Crystal & Case & Functional & Remark & Minimum Hf–F bond length [Å] & Maximum Hf–F bond length [Å] & d(Hf–O) [Å] & d(Hf–O_ads) [Å] & d(Hf–C_ads) [Å] \\
\hline
fluorinated monoclinic HfO2(-111), with 18.3 F per nm² & surface Hf atom (bonded to 4 F and O, and to O and C of the adsorbate; 0.2 Å below the adsorbate-free surface's top heavy atom) beside intact adsorbed AlMe2(OiPr), coverage 0.76 per nm² & r2SCAN+rVV10 & the surface is metastable, as it has a lower form; a bond of the surface opens & 1.89 & 2.21 & 2.04 & 2.03 & 2.85 \\